## RuIn2 (space group P4/mmm, tetragonal)
DFT-LDA results
N(E) within ~0.4 eV of EF: 0.484 states/eV per atom

## CrWMn2O8 (space group Amm2, orthorhombic), 1/1 superlattice
r2SCAN meta-GGA results
volume: 13.1 Å³ per atom

## TaV5 (space group P-3m1, trigonal)
RPA@r²SCAN results
formation energy: 0.01 eV/atom

## MnRuAs4 (space group P2/m, monoclinic)
DFT (PBEsol) results
N(E) within ~0.4 eV of EF: 0.378 states/eV per atom
spin polarization near the Fermi level: -56.94 %
maximum site-projected spin moment: 1.090 Bohr magnetons

## TaNbCo (space group P4/mbm), 1 + 1 superlattice
DFT (PBEsol) results
compression modulus: 227 GPa

## laitakarite (Bi4Se2S)
HSE06+D3(BJ) results
volume: 28.0 Å³ per atom

## ordered GaTe0.25Se0.25S0.5 (space group P3m1, trigonal), 2/2 superlattice
DFT-LDA results
remark: doubtful: it includes the strain energy of another functional's geometry
formation energy: -0.53 eV/atom

## MnCoNi2 (space group P4/mmm)
BLYP results
remark: doubtful: it includes the strain energy of another functional's geometry
formation energy: 0.01 eV/atom

## RuSi2 (space group P4/mmm, tetragonal)
rMS-RPBEl results
R(589 nm): 36.86 %
real part of the complex refractive index at 589 nm: 3.626
optical extinction coefficient at a wavelength of 589 nm: 1.253
real part of the complex refractive index at 193 nm: 2.661
optical extinction coefficient at a wavelength of 193 nm: 2.868

## Sn2MoWO8 (space group Imm2), 1 + 1 superlattice
BEEF-vdW results
total magnetic moment per atom: 0.33 μ_B/atom

## ordered YSn0.5Ge0.5 (space group Amm2, orthorhombic), 3/3 superlattice
HSE06 hybrid DFT results
N(E) within ~0.4 eV of EF: 0.424 states/eV per atom

## Hf4CN2 (space group I-4m2, tetragonal)
DFT (PBEsol) results
volume: 13.3 Å³ per atom

## USb2O6 (space group C2/m, monoclinic)
rVV10 results
hole effective mass mh* harmonically averaged over directions: 1.030 mₑ

## SnPbSb2O4ICl (space group Amm2), 1 + 1 superlattice
MS2 results
electron band mass: 0.49 mₑ

## Ir3SiGe (space group P2/c, monoclinic), 2/2 superlattice
r²SCAN-L results
N(E) within ~0.4 eV of EF: 0.240 states/eV per atom

## CaPbCu4O6 (space group Pmm2, orthorhombic), 1/1 superlattice
r2SCAN meta-GGA results
crystal density: 6.299 g/cm³
⟨dNN⟩: 1.947 Å
unit cell dimension a: 4.013 Å
unit-cell edge length b: 10.57 Å
c-axis lattice parameter: 3.714 Å
mean Ca–neighbor distance (6 nearest neighbors): 2.400 Å